r2SCAN gives perrierite-type Sr4Ti5Si4O22 (space group C2/m) a density of 4.11 g/cm3, an energy relative to the most stable decomposition products of -8 meV per atom and a cohesion energy of 6.51 eV atom⁻¹.
r2SCAN gives AgAu2Ge2Si3P6 (space group I-42m) a formation enthalpy of -0.16 eV atom⁻¹.
HSE06 gives ordered ZnSe0.5S0.5 (space group P-4m2) a calculated smallest direct gap of 2.76 eV.
r2SCAN gives the (110) V2MoH surface (space group I-4m2) a surface energy σ of 2.75 J/m².